DFT results

Hg3Cd4S6Se (No. 160) was studied in DFT (r2SCAN), where its a-axis length equals 4.198 angstrom and its length of lattice vector c equals 71.93 angstrom.
Within DFT (r2SCAN), Bi substituting for Ti in Sc2MnTiO6 (R3) (1 in 4) is found to have an a-axis length of 5.302 angstrom, a length of lattice vector c of 14.23 angstrom, a mean distance between the dopant and its 6 nearest neighbours of 2.311 angstrom and a volumetric strain based on volume per atom of 2.780 %.
Within DFT (PBEsol), Sn3CuAu2 (No. 11) is found to have an a-axis length of 4.221 angstrom, a b of 5.420 angstrom and a length of lattice vector c of 11.33 angstrom.
An As_Ge center (5-fold site) in Ni4CoY2Ge3 (No. 115) (substitution level 1/9) was studied in DFT (r2SCAN), where its a-axis length equals 3.994 angstrom, its length of lattice vector c equals 9.690 angstrom, its mean distance between the dopant and its 5 nearest neighbours equals 2.362 angstrom and its volumetric strain based on volume per atom equals -0.144 %.
Ca3MoO6 (R-3) was studied in hybrid DFT (HSE06), where its a-axis length equals 9.334 angstrom and its length of lattice vector c equals 10.95 angstrom.
Within hybrid DFT (HSE06), ZnCu2I4 (No. 121) is found to have an a-axis length of 6.163 angstrom, a length of lattice vector c of 11.99 angstrom, a crystallographic density Dx of 5.105 g/cm3, an average nearest-neighbor distance ⟨dNN⟩ of 2.640 angstrom and a closest atom–atom distance of 2.638 angstrom.
Within hybrid DFT (HSE06), a S_Cl center in BiCoTlCl6 (No. 149) (substitution level 1/18) is found to have an a-axis length of 6.803 angstrom, a length of lattice vector c of 7.162 angstrom, a mean distance between the dopant and its 2 nearest neighbours of 2.528 angstrom and a volumetric strain based on volume per atom of -0.021 %.
Within DFT (PBEsol), a Sr_Ba center in In4ZnBa (No. 11) (substitution level 1/4) is found to have an a-axis length of 4.634 angstrom, a b of 7.488 angstrom, a length of lattice vector c of 9.198 angstrom, a mean distance between the dopant and its 15 nearest neighbours of 3.591 angstrom and a volumetric strain based on volume per atom of -1.033 %.